DFT results

LDA gives monoclinic Al1 In2 N6 Sc3 (C2/m) a bulk modulus of 219 GPa. LDA predicts that a (11-20)-oriented hexagonal Al1 O6 Sc1 Y2 surface (P-6m2) (3.5 Å thin film) has an ionization potential of 6.25 eV.